crystal & symmetry & system & theory & remark & energy of formation [eV] \\
\hline
CaPd2Sn & Pmmn & neutral Pd vacancy, 32-atom cell, from the pure elements & DFT-r2SCAN & - & 0.96 \\
B1 Fe6 Si2 & #157 & v_Fe^{0} (14-fold site), 27-atom supercell, elemental reference states & r²SCAN+rVV10 & - & 2.06 \\
TaPt7 intermetallic & #12 & Ta_Pt^{0} (next to 9 Pt and 3 Ta), supercell size: 32 atoms, chemical potential limit: Ta-rich & DFT-HSE06 & doubtful: it includes the strain energy of another functional's geometry & -1.93 \\
Cd5 Mg1 S2 Te4 & #8 & Mg_i^{0}, 24-atom supercell, elemental reference states & SCAN+rVV10 & doubtful: it includes the strain energy of another functional's geometry & 0.56 \\